Computed values

* amorphous SiO2 with 4.1 OH per nm², reaction O-[C3H9Si]* + Ta(NtBu)(NMe2)3 → O-Ta(NtBu)(NMe2)2* + [C3H9Si]NMe2 (Ta(NtBu)(NMe2)3 = (tert-butylimido)tris(dimethylamido)tantalum) at a full inhibitor layer of (dimethylamino)trimethylsilane (bound by SiMe3(NMe2) + H* → SiC3H9* + C2H7N; 2.8 per nm²), less one molecule per cell,, 1.45 nm² cell: optB88-vdW//r²SCAN+rVV10 (remark: not checked against measurements; one patch of a glass that a learned potential made; the slab has a lower form) ΔE_rxn (separated reactants → adsorbed products) 0.49 eV, ΔE_rxn (separated reactants → separated products) 0.14 eV